Computed values

r2SCAN gives the 81 O atoms in amorphous oxide of In and Zn in the atomic ratio 1:3 (defect-free, quenched sample 7) (remark: not checked against measurements; a learned potential made the glass) an initial-state O 1s XPS shift (std. dev. over atoms) of 0.31 eV, a min. O 1s ΔEB (initial state, vs. mean) of -0.80 eV and a maximum ΔEB(O 1s) (initial-state, relative to the atoms' mean) of 0.60 eV.

PBEsol on rescaled r²SCAN geometries predicts that cleavage on the (100) plane of RuO2 in P42/mnm (rutile-type structure, cut between atomic planes 0.50 Å apart, with O outermost on both sides) (remark: not checked against measurements) has an ideal work of separation to form two surfaces relaxed with (1×1) periodicity of 3.32 J/m^2.

r²SCAN+rVV10 predicts that a neutral Bi atom on Si's site in H-covered Si(001)-2×1, strained by −3.0% in its plane (2.22 nm² cell) (remark: this method missed its lab check; a state is metallic, and so sensitive to the k-mesh) has a segregation energy from the ninth atomic layer to the top atomic layer, with that site's H gone to the gas as ½ H2 (negative if favourable) of -1.85 eV.

r2SCAN predicts that the carbon interstitial (C(i)) in MoN in Pnma, #62 (most stable site, C takes a site of N and pushes that atom out, C next to 6 Mo, host N displaced off the lattice sites, C taken from diamond) (remark: not checked against measurements; the defect's cell may have distorted, which slightly raises its energy) has a solution energy without ZPE correction of 3.29 eV.

r2SCAN gives an In atom (bonded to 6 O; to 5 O without the defect; 2.82 Å from the defect) at interstitial H (charge +1; as a hydroxyl; nearest metals In at 2.6 Å, In at 2.6 Å, In at 2.6 Å, In at 2.7 Å and In at 2.8 Å) in amorphous In2O3 (remark: not checked against measurements; a learned potential made the glass; without the cell's charged background, about 0.2 eV higher per unit of positive charge; with the core hole its sign may differ) an In 1s binding energy shift without final-state effects, relative to the In average in the defect-free film of -0.46 eV and an initial-state In 1s core-level binding energy shift relative to the same atom in the defect-free structure of -0.23 eV.

ωB97X-D3(BJ) gives the gas-phase addition WOF4 + BCl3 → W(BCl2O)ClF4 a product B-Cl distance for the bond that was broken of 3.80 Å, a Mayer bond order between the formerly bonded B and Cl atoms in the product of 0.00, a r(W–Cl) for the bond formed in the product of 2.27 Å, a Mayer bond order of the new W-Cl bond in the product of 1.19, a r(B–O) for the bond formed in the product of 1.36 Å and a Mayer bond order of the new B-O bond in the product of 1.12.

ωB97M-V//ωB97X-D3(BJ) predicts that the gas-phase dissociation Sc(NHMe)3⁻ → Sc(NHMe)2 + NHMe⁻ (remark: not checked against measurements; the ion is at best metastable) has a dissociation energy (T = 0 K) of 3.62 eV.

rev-vdW-DF2 gives the reaction Ir(MeCp)(cod)* → Ir(MeCp)* + cod* on Ir(211) precovered with 7.7 CO per nm² (1.82 nm² cell, cod: 1,5-cyclooctadiene) (remark: a lower path may have been missed; DFT didn't follow the whole path) an Ir–C distance in the transition state, breaking bond of 2.75 Å, an imaginary frequency of the transition state (magnitude, rigid slab) of 52 cm^-1, a q_Bader(ads) at the TS of 0.25 e and a zero-point energy correction to the forward activation energy of -0.07 eV.

ωB97M-V/SMD//B3LYP-D4 gives the second transition structure in the aqueous cleavage of the silicon-silicon bond of SiF3-SiH(SiH3)2 (a cluster model of silicon) by F⁻ (3 further explicit waters, etchant at 1 mol/L, associative path; at this point: Si-O forms) a WBI(Si–Si_leaving) of 0.85, a partial charge on the central Si from IAO population analysis of 1.71 e, an IAO charge q(Si) of the leaving atom of -0.08 e and a forming-bond Si–O Wiberg index of 0.11.

HSE06 ΔSCF on r²SCAN geometries predicts that an In atom (with a share of the trapped electrons; neighbours O at 2.17, 2.24, 2.25 and 2.26 Å; nearest metal In at 2.86 Å; 1.8 Å from the defect) at an O vacancy with one H 2.1 Å away (charge -1; as H on metal; the missing O was bonded to 3 In; the metals nearest to the vacant site are In at 1.7 Å, In at 1.8 Å, In at 2.2 Å, In at 3.6 Å and In at 3.9 Å) in amorphous In-Zn oxide (In:Zn = 5:1) (remark: not checked against measurements; a learned potential made the glass; the structure isn't a minimum in HSE06; metals trap two of the electrons, and in HSE06 such forms are almost never as stable as charge +1; without the cell's charged background, about 0.2 eV higher per unit of positive charge) has an In 3d XPS binding energy shift vs. the mean over In atoms in the defect-free film of 0.03 eV.

HSE06-D3(BJ)//r²SCAN+rVV10 predicts that the etch step (*Si)(*SiH)2Si• + XeF2(g) → (*Si)(*SiH)2SiF + XeF(g) (the dangling bond taking F from XeF2) on H/Si(110) at a coverage of one H on every top-layer Si atom (1.25 nm² cell) (remark: its k-points omit Γ, so the gap may be too wide) has a calculated energy gap Eg of the thin slab with its surface states prior to the reaction of 1.57 eV, a slab valence band maximum (VBM) including surface states, relative to vacuum, before reaction of -5.28 eV, a LUMO level of the slab before the etch step (E_vac = 0) of -3.71 eV and a calculated gap between the highest occupied and lowest unoccupied levels of the thin slab at the TS, including surface states of 1.17 eV.

DD-r²SCAN gives the magnesium–sulfur complex (Mg(C)–S(C)) in C in Fd-3m, #227 (in its lowest form at each charge) (remark: the spin is unsure) a lowest principal elastic dipole moment at charge +2 and EF = Ev (positive sign: defect expands the lattice) of 30.0 eV, a P2 (principal elastic dipole components ordered P1 ≤ P2 ≤ P3, positive = expansive), q = +2, EF = E_VBM of 58.3 eV and a largest principal value of the elastic dipole tensor in charge state +2 with the Fermi level at the VBM (positive for lattice expansion) of 58.4 eV.

r²SCAN with semicore states gives a Ga atom (bonded to 4 O at 1.80 to 1.87 Å) in amorphous oxide of Ga and Zn in the atomic ratio 5:1 (defect-free, quenched sample 6) (remark: such values missed their lab check; a learned potential made the glass) a ⁷¹Ga quadrupole coupling C_Q (eQV_zz/h) of -17.0 MHz.

harmonic transition-state theory on optB88-vdW//rev-vdW-DF2 gives the reaction Rh(Me-amd)(CO)2* → Rh(CH3NC(CH3)NCH2)(CO)2* + H* on Rh(111) precovered with 7.6 CO per nm² (1.57 nm² cell, Me-amd: N,N'-dimethylacetamidinate) (remark: the same calculation in rev-vdW-DF2 missed its lab check on clean surfaces' barriers; may be too fast, as any rise to the separated fragments isn't counted) a base-10 logarithm of the forward reaction rate constant in s⁻¹ at 200 °C of 12.4, a base-10 logarithm of the forward reaction rate constant in s⁻¹ at 300 °C of 12.9 and a base-10 logarithm of the forward reaction rate constant in s⁻¹ at 400 °C of 13.1.

HSE06 gives carbon substituted for silicon near the interface of SiO2 with the (1-100) face of 4H-SiC (0.3 Å into the amorphous SiO2 from interface 1, at a site bonded to 1 C + 3 O) (remark: one site in one model; this method missed its lab check) a C-13 isotropic hyperfine constant (A_iso) on the maximum-spin atom, charge state +1 of 76.7 MHz.

rev-vdW-DF2 with HSE06 band edges gives Bi on B's site in zinc-blende BP in F-43m (with the pure elements as reservoirs) (remark: not converged with the cell's size; not checked against measurements) a midgap formation energy of 7.58 eV and a preferred defect charge q with the electron chemical potential at mid-gap of 1 e.